Compound; Case; Functional; Remark; Thermodynamic threshold energy at 0 K [eV]
the gas-phase ion-pair formation e⁻ + As(CF3) → As⁺ + CF3⁻ + e⁻; -; B2GP-PLYP-D3(BJ)//ωB97X-D3(BJ); "not checked against measurements; an atom's spin-orbit lowering may be too small"; 10.28
gas-phase ion-pair formation e⁻ + ZnEt(OiPr) → Zn(OiPr)⁻ + C2H5⁺ + e⁻; -; ωB97M-V//ωB97X-D3(BJ); not checked against measurements; 9.23
electron-impact fragmentation of CH₂FCHF₂ gas into a rearranged CHF₂CH₂⁺ cation and the atomic anion F⁻; parent molecule: 1,1,2-trifluoroethane; PBE0-D3(BJ)//ωB97X-D3(BJ); not checked against measurements; 8.95
reaction Co(SiCl₃)(CO)(g) + e⁻ → Co(SiCl₃)⁻(g) + CO(g); -; B2GP-PLYP-D3(BJ)//ωB97X-D3(BJ); "not checked against measurements; a ground state's spin is unsure"; -0.03
gas-phase negative ion formation via e⁻ + TaHF₃ → TaF₃⁻ + H; -; r2SCAN-D4//ωB97X-D3(BJ); not checked against measurements; 2.00
gas-phase dissociative electron attachment e⁻ + GeMe(NH2)3 → Ge(NH2)3 + CH3⁻; -; B2GP-PLYP-D3(BJ)//ωB97X-D3(BJ); not checked against measurements; 3.34
the gas-phase dissociative ionization e⁻ + LuMe2 → LuMe + CH3⁺ + 2 e⁻; -; B2GP-PLYP-D3(BJ)//ωB97X-D3(BJ); not checked against measurements; 11.77
gas-phase dissociative ionization e⁻ + Ta(NEt)I3 → TaI3⁺ + NEt + 2 e⁻; -; B2GP-PLYP-D3(BJ)//ωB97X-D3(BJ); not checked against measurements; 13.54
the gas-phase dissociative electron attachment e⁻ + Ru(CO)3(tBu-dad) → Ru(CO)3⁻ + tBu-dad; tBu-dad: 1,4-di-tert-butyl-1,4-diazabutadiene; B2GP-PLYP-D3(BJ)//ωB97X-D3(BJ); "not checked against measurements; spin-contaminated"; 0.59
process WFCl₃(g) + e⁻ → WFCl₂(g) + Cl⁺(g) + 2e⁻; -; ωB97M-V//ωB97X-D3(BJ); not checked against measurements; 16.77
gas-phase dissociative electron attachment e⁻ + 1-C4H8 → CH3CHCHCH2 + H⁻; parent molecule: 1-butene; ωB97M-V//ωB97X-D3(BJ); not checked against measurements; 2.77
gas-phase electron-impact dissociative ionization e + Mg(SiH₃)Cl → Mg(SiH₃)⁺ + Cl + 2e; -; CCSD(T)//ωB97X-D3(BJ); not checked against measurements; 11.33
the gas-phase dissociative ionization e⁻ + BCl2(NCO) → BCl2 + NCO⁺ + 2 e⁻; -; PBE0-D3(BJ)//ωB97X-D3(BJ); not checked against measurements; 17.34
the gas-phase dissociative ionization e⁻ + SF2Br → SFBr + F⁺ + 2 e⁻; -; ωB97M-V//ωB97X-D3(BJ); not checked against measurements; 19.50
the gas-phase dissociative ionization e⁻ + BMe2(NCO) → BMe2⁺ + NCO + 2 e⁻; -; r2SCAN-D4//ωB97X-D3(BJ); not checked against measurements; 11.74
gas-phase dissociative electron attachment e⁻ + SiEt(OMe)3 → Si(OMe)3 + C2H5⁻; -; r2SCAN-D4//ωB97X-D3(BJ); not checked against measurements; 4.02